Computed values

r2SCAN+rVV10 gives the reaction AsH3 → AsH2* + H* (opening one of the surface's Si-O bonds) on dried amorphous SiO2 surface exposing strained Si sites (free OH density 1.4 nm⁻²) (lateral cell area: 1.45 nm²) (remark: one patch of a glass that a learned potential made; the slab has a lower form) a q_B(reacting O, TS) from Bader charge analysis of -1.55 e, a q_B(reacting Si, TS) from Bader charge analysis of 3.26 e, a q_B(reacting As, TS) from Bader charge analysis of 1.05 e and a q_B(reacting H, TS) from Bader charge analysis of -0.59 e.